| Compound | Case | Theory | Remark | Result |
|---|---|---|---|---|
| antipolar orthorhombic HfO<sub>2</sub> (space group Pbca) in which yttrium and titanium substitute for 12.5% and 6.25% of the cations, respectively, and 3.12% of the oxygen sites are left empty to compensate | fully relaxed Hf<sub>26</sub>Y<sub>4</sub>Ti<sub>2</sub>O<sub>62</sub> supercell, one special quasi-random structure | PBEsol | not checked against measurements; the polar phase is strongly distorted | relative energy (polar Pca2_1 phase = 0) -8.4 meV per formula unit |
| the gas-phase dissociation PdCpH⁺ (rearranged) → PdH + Cp⁺ | - | ωB97M-V//ωB97X-D3(BJ) | not checked against measurements; unsure, as CCSD(T) disagrees | ΔE of dissociation at 0 K 3.91 eV |